Simulation summary

[r2SCAN+rVV10//rev-vdW-DF2] reaction 28 TiAl(s) + Ti(N(CH3)2)2Cl2(g) → 14 TiAl2(s) + TiCl2(s) + 2 Ti2N(s) + 6 TiH2(s) + 4 TiC(s) (remark: this method missed its lab check, putting depositions too far uphill): electronic reaction energy = -19.68 eV, reaction free energy with each gas at 1 bar (200 °C) = -18.17 eV, reaction free energy with each gas at 1 bar (300 °C) = -17.66 eV, reaction free energy with each gas at 1 bar (400 °C) = -17.16 eV
[PBE0-D3(BJ)//ωB97X-D3(BJ)] the gas-phase dissociative electron attachment e⁻ + ZrCl(NH2)3 → ZrCl(NH2)2⁻ + NH2 (remark: not checked against measurements): thermochemical threshold energy at 0 K = 3.78 eV